| Compound | System | Theory | Remark | Binding energy E$_b$ of the molybdenum 3d5/2 level with respect to the Fermi energy after calibration to one experimental line [eV] | E$_B$(Mo 3d5/2) − E$_B$(substrate Mo 3d5/2) [eV] |
|---|---|---|---|---|---|
| Mo(110), with half a layer of O in threefold hollows (2×1) | surface Mo atom (bonded to 2 O and 10 Mo, and to C of the adsorbate; 1.1 Å below the adsorbate-free surface's top heavy atom) beside reacted AlMe2(OiPr) (split into C4H10AlO (on Mo and O) and CH3 (on Mo)), coverage 0.89 per nm² | PBEsol ΔSCF on r²SCAN+rVV10 geometries | its lab check passed, but had no case like this; other products may be lower | 228.30 | 0.41 |